Calculated properties

| formula | case | theory | remark | projectile's kinetic energy 0.3 fs into the simulation [eV] | projectile's kinetic energy 2.3 fs into the simulation [eV] | projectile's kinetic energy 4.3 fs into the simulation [eV] | projectile's kinetic energy 6.3 fs into the simulation [eV] | projectile's kinetic energy 8.5 fs into the simulation [eV] | projectile's kinetic energy 11.7 fs into the simulation [eV] |
|---|---|---|---|---|---|---|---|---|---|
| bare monoclinic HfO2(-111) | one impact of a neutral 5 eV H atom, incident along the normal, on a line that passes 0.80 Å from O 1.2 Å below the top and 1.59 Å from Hf 1.2 Å below the top, slab at 0 K, depths below the host's highest atom, negative above it | r²SCAN molecular dynamics | the total energy wasn't well conserved; one trajectory, not a mean | 5.05 | 5.10 | 5.12 | 4.92 | 3.95 | 1.78 |